Within DFT (r2SCAN), C on O's site next to Si on Hf's site in monoclinic HfO2 (P21/c) (on the O site with 4 Hf neighbours at a mean 2.20 Å, net spin 1 μB at charge +1 and 0 μB at charge 0) (remark: it has rearranged away from the named sites; one charge is never the lowest (negative U); such values missed their lab check) is found to have a relaxation energy (charge +1, from the geometry of charge 0) of 1.17 eV, a Huang Rhys factor (charge +1, from the geometry of charge 0) of 31, an effective phonon energy (charge +1, along the +1/0 configuration coordinate) of 33 meV, a relaxation energy (charge 0, from the geometry of charge +1) of 1.10 eV, a Huang Rhys factor (charge 0, from the geometry of charge +1) of 30 and an effective phonon energy (charge 0, along the +1/0 configuration coordinate) of 30 meV. Within hybrid DFT (HSE06), a Mn_i-Au_Si pair in Si (N↑ − N↓ equivalent to 4 μB at q = 0 and 5 μB at q = -1) (remark: such values missed their lab check) is found to have a relaxation energy (charge 0, from the geometry of charge -1) of 0.09 eV, a Huang Rhys factor (charge 0, from the geometry of charge -1) of 4.8, an effective phonon energy (charge 0, along the 0/-1 configuration coordinate) of 20 meV, a relaxation energy (charge -1, from the geometry of charge 0) of 0.09 eV, a Huang Rhys factor (charge -1, from the geometry of charge 0) of 4.6 and an effective phonon energy (charge -1, along the 0/-1 configuration coordinate) of 19 meV. Na on Al's site in wurtzite AlN (P63mc) (net spin 2 μB at charge 0 and 1 μB at charge -1, in a metastable form at charge -1) was studied in DD-r²SCAN (remark: such values missed their lab check), where its relaxation energy (charge 0, from the geometry of charge -1) equals 0.77 eV, its Huang Rhys factor (charge 0, from the geometry of charge -1) equals 12, its effective phonon energy (charge 0, along the 0/-1 configuration coordinate) equals 57 meV, its relaxation energy (charge -1, from the geometry of charge 0) equals 0.84 eV, its Huang Rhys factor (charge -1, from the geometry of charge 0) equals 12 and its effective phonon energy (charge -1, along the 0/-1 configuration coordinate) equals 62 meV. Within hybrid DFT (HSE06), a P_Si-Mg_Si pair in alpha-quartz SiO2 (spin magnetic moments of 0 and 1 μB in charge states +1 and 0, respectively, metastable in charge state 0) (remark: it has rearranged away from the named sites; a lower electronic state was found; such values missed their lab check) is found to have a relaxation energy (charge +1, from the geometry of charge 0) of 2.35 eV and a relaxation energy (charge 0, from the geometry of charge +1) of 5.45 eV. A H_i-Ti_Ga pair in β-Ga2O3 (C2/m, monoclinic) (Ga site with 6 O ligands, mean bond length 2.00 Å, net spin moment 0 μB when the charge is +2 and 1 μB when it is +1, metastable geometry at charge +1) was studied in DFT (r2SCAN) (remark: the pair isn't bound at some charges; such values missed their lab check), where its relaxation energy (charge +2, from the geometry of charge +1) equals 0.95 eV, its Huang Rhys factor (charge +2, from the geometry of charge +1) equals 16, its effective phonon energy (charge +2, along the +2/+1 configuration coordinate) equals 52 meV and its effective phonon energy (charge +1, along the +2/+1 configuration coordinate) equals 47 meV. Within hybrid DFT (HSE06), Sc_Hf in ordered Hf0.5Zr0.5O2 (Pc, monoclinic) (N↑ − N↓ equivalent to 2 μB at q = +1 and 1 μB at q = 0) (remark: the same atoms are lower as another defect; from an extrapolated curve; such values missed their lab check) is found to have a relaxation energy (charge +1, from the geometry of charge 0) of 1.04 eV and a Huang Rhys factor (charge +1, from the geometry of charge 0) of 26. Si on B's site in BN (F-43m) (net spin 1 μB at charge 0 and 0 μB at charge -1) was studied in DD-r²SCAN (remark: one charge is never the lowest (negative U); such values missed their lab check), where its relaxation energy (charge 0, from the geometry of charge -1) equals 3.14 eV, its Huang Rhys factor (charge 0, from the geometry of charge -1) equals 33, its effective phonon energy (charge 0, along the 0/-1 configuration coordinate) equals 92 meV, its effective phonon energy (charge -1, along the 0/-1 configuration coordinate) equals 90 meV and its emission width at 0 K (hole capture at charge -1) equals 0.95 eV. Hf on Al's site in θ-Al2O3 (C2/m) (on the Al site with 6 O neighbours at a mean 1.93 Å, net spin 1 μB at charge 0 and 0 μB at charge -1) was studied in DFT (r2SCAN) (remark: such values missed their lab check), where its relaxation energy (charge 0, from the geometry of charge -1) equals 1.66 eV, its Huang Rhys factor (charge 0, from the geometry of charge -1) equals 38, its effective phonon energy (charge 0, along the 0/-1 configuration coordinate) equals 37 meV, its relaxation energy (charge -1, from the geometry of charge 0) equals 1.42 eV, its Huang Rhys factor (charge -1, from the geometry of charge 0) equals 26 and its effective phonon energy (charge -1, along the 0/-1 configuration coordinate) equals 47 meV. Cr_Mg in MgO (N↑ − N↓ equivalent to 3 μB at q = +1 and 4 μB at q = 0) was studied in DFT (r2SCAN) (remark: such values missed their lab check), where its relaxation energy (charge +1, from the geometry of charge 0) equals 1.56 eV, its Huang Rhys factor (charge +1, from the geometry of charge 0) equals 23, its effective phonon energy (charge +1, along the +1/0 configuration coordinate) equals 64 meV, its relaxation energy (charge 0, from the geometry of charge +1) equals 1.57 eV, its Huang Rhys factor (charge 0, from the geometry of charge +1) equals 23 and its effective phonon energy (charge 0, along the +1/0 configuration coordinate) equals 63 meV. Within DD-r²SCAN, Pb_Zr in monoclinic ZrO2 (N↑ − N↓ equivalent to 0 μB at q = 0 and 1 μB at q = -1) (remark: one charge is never the lowest (negative U); such values missed their lab check) is found to have a relaxation energy (charge 0, from the geometry of charge -1) of 1.18 eV, a Huang Rhys factor (charge 0, from the geometry of charge -1) of 20, an effective phonon energy (charge 0, along the 0/-1 configuration coordinate) of 54 meV, a relaxation energy (charge -1, from the geometry of charge 0) of 1.19 eV, a Huang Rhys factor (charge -1, from the geometry of charge 0) of 22 and an effective phonon energy (charge -1, along the 0/-1 configuration coordinate) of 50 meV. An O_i-N_Ge pair in Ge (N↑ − N↓ equivalent to 1 μB at q = 0 and 0 μB at q = -1) was studied in DD-r²SCAN (remark: from an extrapolated curve; such values missed their lab check), where its relaxation energy (charge 0, from the geometry of charge -1) equals 0.33 eV and its Huang Rhys factor (charge 0, from the geometry of charge -1) equals 22. A V_Ga-C_As pair in GaAs (spin magnetic moments of 0 and 1 μB in charge states 0 and -1, respectively, metastable in charge state -1) was studied in hybrid DFT (HSE06) (remark: the same atoms are lower as another defect; the pair isn't bound at some charges; such values missed their lab check), where its relaxation energy (charge 0, from the geometry of charge -1) equals 0.39 eV and its relaxation energy (charge -1, from the geometry of charge 0) equals 0.48 eV. Within HISS, a Ti_Si-Mg_Si pair in beta-Si3N4 (P63/m, hexagonal) (N↑ − N↓ equivalent to 1 μB at q = +1 and 0 μB at q = 0) (remark: from an extrapolated curve; such values missed their lab check) is found to have a relaxation energy (charge +1, from the geometry of charge 0) of 0.91 eV and a Huang Rhys factor (charge +1, from the geometry of charge 0) of 13. Within HISS, Be on Si's site next to Ti on Si's site in 4H-SiC (P63mc) (on the hexagonal site of Si and the quasi-cubic site of Si, net spin 1 μB at charge -1 and 0 μB at charge -2) (remark: such values missed their lab check) is found to have a relaxation energy (charge -1, from the geometry of charge -2) of 0.64 eV, a Huang Rhys factor (charge -1, from the geometry of charge -2) of 11, an effective phonon energy (charge -1, along the -1/-2 configuration coordinate) of 55 meV, a relaxation energy (charge -2, from the geometry of charge -1) of 0.90 eV, a Huang Rhys factor (charge -2, from the geometry of charge -1) of 12 and an effective phonon energy (charge -2, along the -1/-2 configuration coordinate) of 74 meV. Within DFT (r2SCAN), Co_Ti in anatase (TiO2) (N↑ − N↓ equivalent to 2 μB at q = +1 and 1 μB at q = 0) (remark: the same atoms are lower as another defect; such values missed their lab check) is found to have a relaxation energy (charge +1, from the geometry of charge 0) of 0.58 eV, a Huang Rhys factor (charge +1, from the geometry of charge 0) of 12, an effective phonon energy (charge +1, along the +1/0 configuration coordinate) of 33 meV, a relaxation energy (charge 0, from the geometry of charge +1) of 0.83 eV, a Huang Rhys factor (charge 0, from the geometry of charge +1) of 16 and an effective phonon energy (charge 0, along the +1/0 configuration coordinate) of 44 meV. Within DFT (r2SCAN), Co on Si's site in Si2N2O (Cmc21) (net spin 5 μB at charge 0 and 4 μB at charge -1) (remark: such values missed their lab check) is found to have a relaxation energy (charge 0, from the geometry of charge -1) of 0.61 eV, a Huang Rhys factor (charge 0, from the geometry of charge -1) of 9.5, an effective phonon energy (charge 0, along the 0/-1 configuration coordinate) of 48 meV, a relaxation energy (charge -1, from the geometry of charge 0) of 0.63 eV, a Huang Rhys factor (charge -1, from the geometry of charge 0) of 9.7 and an effective phonon energy (charge -1, along the 0/-1 configuration coordinate) of 49 meV.